Calculated properties

According to r2SCAN+rVV10 with HSE06 band edges, cubic cadmium fluoride (110) on top of tetragonal BST50 (100) [perovskite (110)] has a valence-band offset (CdF2 minus BaSrTi2O6) of -3.00 eV and a conduction-band offset (CdF2 minus BaSrTi2O6) of -1.08 eV.